Formula & Symmetry & System & Method & Remark & Result & measured \\
\hline
ordered Sn$_{0.2}$Ge$_{0.2}$Si$_{0.6}$ & #160 & Sb-for-Sn substitution (Sb$_{Sn}$) (site 2 of 2), site fraction 1/6 & PET-MAD-S 1.6 (machine-learned potential) & - & ΔE$_{sub}$ 0.24 eV & - \\
TiCrBr$_6$ & - & nanosheet & DFT-HSE06 & - & magnetic moment 0.50 μB per atom & - \\
TiTaC$_2$ & #166 & - & PET-OMAD-S (machine-learned potential) & - & ΔE$_f$ -0.88 eV per atom & - \\
ordered Sr$_{0.5}$Ca$_{0.5}$Br$_{0.5}$Cl$_{1.5}$ & #160 & - & HSE06@PBE & - & theoretical E$_g$ 6.04 eV & - \\
Pd3Au & Fm-3m & - & MS2 & doubtful & density of electronic states g(E) within roughly 0.4 eV on either side of the Fermi level 0.969 states/eV per atom & - \\
CdI2-type HfSe$_2$ & - & nanosheet, 2-layer & DFT (LDA) & - & E$_{vac}$ − E$_{CBM}$ 5.33 eV & - \\
NiTi2 & Fm-3m & (111) surface, 6.7 Å film & DFT-PBE & - & theoretical E$_g$ 0.00 eV & - \\
h-MgO(11$\bar{2}$0) surface & #194 & 8.7 Å thin film & LAK & - & IP 5.64 eV & MgO (Fm-3m): ionisation energy = 6.7 eV (MIES) \\
ordered Ta$_{1.5}$Nb$_{0.5}$O$_5$ & #6 & neutral O vacancy defect (Vac$_{O}$) (site 8 of 10), 28-atom supercell & DFT-PBEsol & - & theoretical largest energy gap near the Fermi level 1.634 eV; theoretical E$_{gap}$ (HOMO-LUMO) 0.196 eV & - \\
Sn$_3$SeTe$_2$(11$\bar{2}$0) surface & #164 & 4.5 Å thin film & DFT-HSE06 & - & E$_{vac}$ − E$_{CBM}$ 3.58 eV & - \\
ordered ScTa$_{0.5}$Nb$_{0.5}$O$_4$ & #1 & - & DFT-r2SCAN & doubtful: it includes the strain energy of another functional's geometry & ΔE$_f$ -3.40 eV per atom & - \\
ordered Ge$_{0.75}$Sn$_{0.25}$ & #156 & Al-for-Ge substitution (Al$_{Ge}$) (next to 1 Ge and 3 Sn), site fraction 1/27 & DFT-PBEsol & - & ΔE$_{sub}$ 0.40 eV & - \\
PtNiAl2 & Pmn21 & - & SCAN & - & density of electronic states g(E) within roughly 0.2 eV on either side of the Fermi level 0.335 states/eV per atom & - \\
ScInO$_3$ & #161 & neutral Cu interstitial (Cu$_{i}$), 40-site supercell, all Δμ = 0 relative to the elemental phases & DFT-PBE & doubtful: it includes the strain energy of another functional's geometry & ΔE$_f$ 4.30 eV & - \\
Ba4HfTiZr2O12 & I4/mmm & - & DFT-PBEsol & doubtful & CBM effective mass 0.70 m_e & - \\
CdSbSe3 & C2/m & sheet, 1 layer & PBE0@PBE & - & theoretical min. direct gap 2.298 eV & - \\